When a defect pair of a tin dopant on a hafnium site and the oxygen self-interstitial in monoclinic HfO₂ (P2₁/c) (charge -1, spin 1/2, about C1 symmetry, nucleus: O with 2 O at 2.04 to 2.31 Å and 3 Hf at 2.10 to 2.34 Å, part of the defect and with the most spin) is calculated with hybrid DFT (HSE06) (remark: this charge is never the stable one), the net p spin on the atom (in its PAW sphere) is 0.516 electrons.